Calculated properties

Within transition-state theory on r2SCAN+rVV10, the reaction [C5H14NSi]* + Hf(NMe2)4 → NMe2* + [C5H14NSi]Hf(NMe2)3* (Hf(NMe2)4 = tetrakis(dimethylamido)hafnium) at a full inhibitor layer of (dimethylamino)trimethylsilane (bound by SiMe3(NMe2) → SiC5H14N* + ½ H2; 2.0 per nm²) on bare Mo(110) surface (1.54 nm² cell, gas at 10 Pa) (remark: not checked against measurements; with estimated vibrations) is found to have a log10 of the prefactor of the reaction from the adsorbed state in s⁻¹ at 250 °C of 9.1 and a log10 of the first-order rate constant for reaction of the adsorbed species, in s⁻¹, at 250 °C of -12.5.
The reaction N-H* + Ru(tmm)(CO)3 → N-Ru(CO)3(tmm·H)* (Ru(tmm)(CO)3 = tricarbonyl(trimethylenemethane)ruthenium) at a full inhibitor layer of acetylacetone (enol) (bound by Hacac + NH2* → C5H7O2* + NH3; 3.4 per nm²), less one molecule per cell, on NH₂/NH-terminated amorphous Si₃N₄ (4.3 NH₂/nm², 4.3 NH/nm²) (1.16 nm² cell, gas at 10 Pa) was studied in transition-state theory on r2SCAN+rVV10 (remark: not checked against measurements; its edge-sharing tetrahedra may be unusually reactive; one patch of a glass that a learned potential made; the slab has a lower form; with estimated vibrations), where its log10 of the prefactor of the reaction from the adsorbed state in s⁻¹ at 250 °C equals 13.2 and its log10 of the first-order rate constant for reaction of the adsorbed species, in s⁻¹, at 250 °C equals -13.1.
The reaction [S]* + Ru(tmm)(CO)3 → [S]Ru(tmm)(CO)2* + CO (Ru(tmm)(CO)3 = tricarbonyl(trimethylenemethane)ruthenium) at a full inhibitor layer of benzenethiol (bound by PhSH → C6H5* + S* + ½ H2; 1.9 per nm²) on bare Ru(0001) surface (1.57 nm² cell, gas at 10 Pa) was studied in transition-state theory on r2SCAN+rVV10 (remark: not checked against measurements; an unconfirmed saddle; with estimated vibrations), where its log10 of the prefactor of the reaction from the adsorbed state in s⁻¹ at 250 °C equals 12.5 and its log10 of the first-order rate constant for reaction of the adsorbed species, in s⁻¹, at 250 °C equals -1.5.
Within transition-state theory on r2SCAN+rVV10, the reaction AcOH → OAc* + H* (by O-H scission, opening one of the surface's Si-O bonds; AcOH = acetic acid) on methyl-functionalized amorphous SiO₂ (model of SiOCH) with 2.8 Si-CH₃/nm² and 1.4 OH/nm² (1.45 nm² cell, gas at 10 Pa) (remark: this method missed its lab check on sticking probabilities; a lower, reacted state exists; one patch of a glass that a learned potential made; the slab may have a lower form; with estimated vibrations) is found to have a log10 of the prefactor of the reaction from the adsorbed state in s⁻¹ at 250 °C of 11.6 and a log10 of the first-order rate constant for reaction of the adsorbed species, in s⁻¹, at 250 °C of -2.5.
Within transition-state theory on r2SCAN+rVV10, the reaction HfCl4 → HfCl3* + Cl* at a full inhibitor layer of tris(dimethylamino)(methyl)silane (bound by SiMe(NMe2)3 → SiC5H15N2* + C2H6N*; 1.3 per nm²), less one molecule per cell, on bare W(110) surface (1.48 nm² cell, gas at 10 Pa) (remark: not checked against measurements; with estimated vibrations) is found to have a log10 of the prefactor of the reaction from the adsorbed state in s⁻¹ at 250 °C of 13.1 and a log10 of the first-order rate constant for reaction of the adsorbed species, in s⁻¹, at 250 °C of 9.2.